Within a symmetry test for polarity (on r²SCAN's structure), tetragonal Mg5Mo6O15 (I-4m2, No. 119) is found to have an intrinsic ferroelectric switching field Esw of 0 MV/cm.